DFT results

Compound & Symmetry & Case & Functional & Calculated E$_{gap}$ [eV] \\
\hline
orthorhombic InSc$_{3}$LaN$_{5}$ & Imm2 & constrained to the YSc$_{3}$InN$_{5}$ lattice & DD-r2SCANH+SOC & 1.07 \\